Within GGA-PBEsol, the band of the antisymmetric deformation of CH3 bonded to O (4 modes per cell) at the reacting site after the step O-H* + O-Hf(OMe)3* → (O)2Hf(OMe)2* + MeOH (earlier: Hf(OMe)4 monomer binds at O-H and loses OMe as MeOH) on amorphous SiO2 with 4.1 OH per nm² (1.5 nm² cell) (remark: not checked against measurements; one small patch, and a learned potential made the glass; the product may have lower forms) is found to have an integrated IR absorption intensity per cell, polarised along the surface normal of 9.1 km/mol.

Within r²SCAN, the Cu_Ru-O_i pair in RuAl (space group Pm-3m) (CsCl structure type, 108-site supercell model, r = 3.72 Å, 1 common host neighbor, O next to 2 Al and 4 Ru) (remark: not checked against measurements; the interaction reaches far, so further shells and periodic images may matter) is found to have a pair binding energy (positive when binding is favorable) of -0.151 eV.

a cluster of 4 Mn atoms on adsorbate-free Si(100) in the p(2×2) buckled-dimer reconstruction (putative global minimum, unreacted with the surface) was studied in HSE06+D3(BJ)//r2SCAN+rVV10 (remark: the same calculation in r2SCAN+rVV10 missed its lab check; its magnetic state differs between methods; the flat form isn't level), where its per-atom atomization energy of the supported cluster, to free atoms and the bare surface equals 2.77 eV.

Within ωB97M-V/SMD//B3LYP-D4 with no outer waters and a literature proton hydration energy, the ionization of [WO2(C2H4NO2)(C2H5NO2)(OH)] in water to its conjugate base [WO3(C2H4NO2)(C2H5NO2)]⁻ and H⁺ (ligand, in any protonation state: glycinate) (remark: this method missed its lab check; the method's mean absolute error on like measurements is 4.1 log units) is found to have an acid dissociation constant (pKa) at 25 °C of 4.4 and a standard-state reaction Gibbs free energy (25 °C) of 25.2 kJ/mol.